- V4W5Mo2 [C2/m]: r²SCAN energy of formation -0.10 eV per atom
- InBa2SbO6 [Fm-3m]: r2SCANh energy of formation -2.42 eV per atom
- NiAs-type TiS: GGA-PBEsol energy of formation -1.59 eV per atom [lab value: formation enthalpy -65 kcal/mol (298 K)]
- B20 SnRh: r²SCAN energy of formation -0.46 eV per atom
- PdTeBr2 [P-1]: r2SCAN+rVV10 energy of formation -0.43 eV per atom
- LaKO2 [R-3m]: HSEsol energy of formation -2.75 eV per atom
- Nb3Ba4O12 [P63mc]: r²SCAN energy of formation -3.04 eV per atom
- MgCu2SiSe3S [Cm]: r2SCAN+rVV10 energy of formation -0.68 eV per atom